Pb2InF7 (space group Cm, monoclinic) | r2SCAN+rVV10 | volume: 14.8 Å³ per atom
sodium tetrathiotantalate (space group P-421c, tetragonal) | PBE | volume: 23.8 Å³ per atom